B6 Nb4 Ti1 (Cmmm, no. 65) by r2SCAN => mean Bader charge (Ti) 1.55 e, mean Bader charge (Nb) 1.07 e, mean Bader charge (B) -0.97 e
C6H6BrClKNO3S (P21/c) by r2SCAN+rVV10 => mean Bader charge (K) 0.89 e, mean Bader charge (C) -0.02 e, mean Bader charge (O) -1.35 e, mean Bader charge (N) -1.29 e, mean Bader charge (H) 0.26 e, mean Bader charge (S) 3.16 e
Ca1 Cu3 Se3 (R-3, no. 148) by r2SCAN => mean Bader charge (Ca) 1.47 e, mean Bader charge (Cu) 0.42 e, mean Bader charge (Se) -0.91 e
Ag3 Zn7 (C2/m, no. 12) by r2SCAN => mean Bader charge (Ag) -0.34 e, mean Bader charge (Zn) 0.14 e